| Crystal | Functional | Remark | Result |
|---|---|---|---|
| tetragonal silver indium sulfide (110) on cubic cadmium sulfide (110) | r2SCAN+rVV10 with HSE06 band edges | - | valence band offset E_v(AgInS2) − E_v(CdS) 0.587 eV; conduction band offset E_c(AgInS2) − E_c(CdS) -0.0696 eV |
| tetragonal Ba2OTe(001) on triclinic HZO(001) [baddeleyite (001)] | r2SCAN+rVV10 with HSE06 band edges | - | valence band offset E_v(Ba2OTe) − E_v(HfZrO4) 2.55 eV; conduction band offset E_c(Ba2OTe) − E_c(HfZrO4) -0.398 eV |
| monoclinic barium bismuthate (111) on rhombohedral RbTbS2(10-14) | r2SCAN+rVV10 with HSE06 band edges | 4f levels left out | valence band offset E_v(BaBiO3) − E_v(RbTbS2) 0.161 eV; conduction band offset E_c(BaBiO3) − E_c(RbTbS2) -2.38 eV |
| hexagonal manganese telluride (0001) on trigonal neodymium oxyselenide (0001) | r2SCAN+rVV10 with HSE06 band edges | 4f levels left out | valence band offset E_v(MnTe) − E_v(Nd2O2Se) -0.528 eV; conduction band offset E_c(MnTe) − E_c(Nd2O2Se) -2.45 eV |
| hexagonal tungsten disulfide (0001) on hexagonal molybdenum ditelluride (0001), coincidence cell 2 | r2SCAN+rVV10 with HSE06 band edges | - | valence band offset E_v(WS2) − E_v(MoTe2) -0.187 eV; conduction band offset E_c(WS2) − E_c(MoTe2) 0.109 eV |
| orthorhombic germanium monosulfide (001) on cubic barium stannate (110) | r2SCAN+rVV10 with HSE06 band edges | - | valence band offset E_v(GeS) − E_v(BaSnO3) 1.95 eV; conduction band offset E_c(GeS) − E_c(BaSnO3) 1.06 eV |
| Fd-3m C(111) on P-3m1 La2O3(0001) | r2SCAN+rVV10 with HSE06 band edges | - | valence band offset E_v(C) − E_v(La2O3) 2.53 eV; conduction band offset E_c(C) − E_c(La2O3) 2.56 eV |
| cubic manganese sulfide (100) on rhombohedral alumina(11-23) | r2SCAN+rVV10 with HSE06 band edges | - | valence band offset E_v(MnS) − E_v(Al2O3) 3.18 eV; conduction band offset E_c(MnS) − E_c(Al2O3) -2.19 eV |
| orthorhombic perovskite potassium niobate (010) on orthorhombic perovskite yttrium scandate (001) | r2SCAN+rVV10 with HSE06 band edges | - | valence band offset E_v(KNbO3) − E_v(YScO3) -0.567 eV; conduction band offset E_c(KNbO3) − E_c(YScO3) -3.58 eV |
| tetragonal yttrium phosphate (110) on monoclinic titanium trisulfide (001) | r2SCAN+rVV10 with HSE06 band edges | - | valence band offset E_v(YPO4) − E_v(TiS3) -2.53 eV; conduction band offset E_c(YPO4) − E_c(TiS3) 4.25 eV |
| cubic osmium monosilicide (110) on cubic silicon(110) | r2SCAN+rVV10 with HSE06 band edges | - | valence band offset E_v(OsSi) − E_v(Si) 0.524 eV; conduction band offset E_c(OsSi) − E_c(Si) 0.203 eV |
| tetragonal Ba2ZrO4(001) on cubic tin telluride (100) | r2SCAN+rVV10 with HSE06 band edges | - | valence band offset E_v(Ba2ZrO4) − E_v(SnTe) -2.37 eV; conduction band offset E_c(Ba2ZrO4) − E_c(SnTe) 1.98 eV |
| orthorhombic calcium metaborate (001) on tetragonal copper indium diselenide (110) | r2SCAN+rVV10 with HSE06 band edges | - | valence band offset E_v(CaB2O4) − E_v(CuInSe2) -2.60 eV; conduction band offset E_c(CaB2O4) − E_c(CuInSe2) 3.88 eV |
| P41212 SiO2(001) on F-43m LiZnN(100), fit 2 | r2SCAN+rVV10 with HSE06 band edges | - | valence band offset E_v(SiO2) − E_v(LiZnN) -4.48 eV; conduction band offset E_c(SiO2) − E_c(LiZnN) 1.18 eV |
| trigonal CaCd2As2(0001) on hexagonal tungsten diselenide (0001) | r2SCAN+rVV10 with HSE06 band edges | - | valence band offset E_v(CaCd2As2) − E_v(WSe2) 1.07 eV; conduction band offset E_c(CaCd2As2) − E_c(WSe2) 0.557 eV |
| β-BeO2H2(001) on cubic ruthenium monosilicide (110) | r2SCAN+rVV10 with HSE06 band edges | - | valence band offset E_v(BeO2H2) − E_v(RuSi) -4.39 eV; conduction band offset E_c(BeO2H2) − E_c(RuSi) 2.51 eV |
| orthorhombic barium magnesium fluoride (010) on hexagonal tungsten diselenide (0001) | r2SCAN+rVV10 with HSE06 band edges | - | valence band offset E_v(BaMgF4) − E_v(WSe2) -4.87 eV; conduction band offset E_c(BaMgF4) − E_c(WSe2) 3.18 eV |
| orthorhombic LiC(101) on cubic cadmium telluride (110) | r2SCAN+rVV10 with HSE06 band edges | - | valence band offset E_v(LiC) − E_v(CdTe) -2.46 eV; conduction band offset E_c(LiC) − E_c(CdTe) 0.888 eV |
| cubic iridium triphosphide (100) on cubic sodium chloride (100) | r2SCAN+rVV10 with HSE06 band edges | - | valence band offset E_v(IrP3) − E_v(NaCl) 2.70 eV; conduction band offset E_c(IrP3) − E_c(NaCl) -3.29 eV |
| P-4m2 AlInP2(112) [zincblende (110)] on I4/mmm Sr4P2O(001) | r2SCAN+rVV10 with HSE06 band edges | - | valence band offset E_v(AlInP2) − E_v(Sr4P2O) -0.149 eV; conduction band offset E_c(AlInP2) − E_c(Sr4P2O) 0.132 eV |
| I4/mmm CaO2(001) on Fm-3m CaSe(100), fit 2 | r2SCAN+rVV10 with HSE06 band edges | - | valence band offset E_v(CaO2) − E_v(CaSe) -1.54 eV; conduction band offset E_c(CaO2) − E_c(CaSe) 0.728 eV |
| orthorhombic BaB2Se6(001) on chalcopyrite magnesium germanium phosphide (110) | r2SCAN+rVV10 with HSE06 band edges | - | valence band offset E_v(BaB2Se6) − E_v(MgGeP2) 0.103 eV; conduction band offset E_c(BaB2Se6) − E_c(MgGeP2) 0.608 eV |
| hexagonal tungsten disulfide (0001) on trigonal gallium arsenate (0001) | r2SCAN+rVV10 with HSE06 band edges | - | valence band offset E_v(WS2) − E_v(GaAsO4) 3.25 eV; conduction band offset E_c(WS2) − E_c(GaAsO4) -0.561 eV |
| cubic antiperovskite Na3OCl(100) on B1 magnesium oxide (100) | r2SCAN+rVV10 with HSE06 band edges | - | valence band offset E_v(Na3OCl) − E_v(MgO) 0.564 eV; conduction band offset E_c(Na3OCl) − E_c(MgO) -2.47 eV |